When Tl2H2TeSe (P-1) is calculated with HISS (remark: doubtful: it includes the strain energy of another functional's geometry), the energy of mixing from TlHSe and TlHTe in the P-1 structure is 4.519 meV/atom.